Calculations on neutral interstitial antimony in TlCaSbCl6 (P312) (simulation box of 27 atoms) with HSE06 hybrid DFT yield a calculated widest gap near the Fermi level of 1.708 eV, a calculated gap between filled and empty levels of 1.708 eV, a net spin moment of the cell of 1 μB and a largest spin moment on one atom of 0.553 μB.
Calculations on AlGa5In2P8 (P3m1) with DFT-LDA yield a calculated widest gap near the Fermi level of 0.606 eV and a calculated gap between filled and empty levels of 0.606 eV.
With HSE06 hybrid DFT, we obtain for a neutral Li interstitial in LiZnBO3 (P-1) (48-atom cell) a calculated widest gap near the Fermi level of 5.031 eV and a calculated gap between filled and empty levels of 0.000 eV.
With HSE06 hybrid DFT, we obtain for a bromine substitutional on nitrogen in rocksaline MoMgN2 (sublattice concentration 1/16) a calculated widest gap near the Fermi level of 0.345 eV and a calculated gap between filled and empty levels of 0.000 eV.